Computed values

Formula, Space group, Functional, Absorption of a small sphere in water (400 to 700 nm) [μm²/μm³], Absorption of a small sphere in water (700 to 1350 nm) [μm²/μm³]
YbCo6Ge6, P6/mmm, r2SCAN, 12, 4.6
Ge1 La6 Sb2 Se3, No. 12, r2SCAN+rVV10, 12, 9.0
Ge3 Ni5 Sr1, No. 63, r2SCAN, 23, 5.0
La2Pd6Ge3, P-62m, r2SCAN, 17, 5.4
BaNi2In2, C2/m, r2SCAN, 24, 6.5
Ge2 Rh1 Ru1 Y2, No. 26, r2SCAN, 15, 5.7
Ag6 Ca1 Mg6, No. 71, r2SCAN, 26, 1.5
YNiSi, P-6m2, r2SCAN, 36, 3.7
Ag3 Mg3 Zn2, No. 71, r2SCAN, 11, 3.1
Ir7 V1, No. 225, r2SCAN, 7.0, 2.4
ZrAg2Zn9, R-3m, r2SCAN, 9.8, 4.0
Co3 Pd1 Sc2, No. 194, r2SCAN, 14, 4.6
Ag1 Al2 Ga1, No. 166, r2SCAN, 5.7, 1.9
Al2 Ba3 Ni7, No. 166, r2SCAN, 23, 6.2
Ir1 Rh1 V2, No. 38, r2SCAN, 6.5, 2.2
Au1 Cu1 Hf1, No. 123, r2SCAN, 13, 5.2
Ca3 Cu2 Zn3, No. 63, r2SCAN, 28, 4.0
Ru6 Sc5 Ta1, No. 65, r2SCAN, 11, 9.4
Al7 Cu16 Tm6, No. 225, r2SCAN, 22, 4.0
Cs2 F5 Pb1, No. 71, r2SCAN, 0.27, 12
La1 Pt4 Sn3 Sr2, No. 115, r2SCAN, 23, 7.4
N1 Zn1 Zr2, No. 63, r2SCAN, 16, 4.9
Ir5 Ru1 W2, No. 38, r2SCAN, 5.9, 3.1
ordered Ba0.5Sr0.5Cu2, No. 71, r2SCAN, 23, 8.1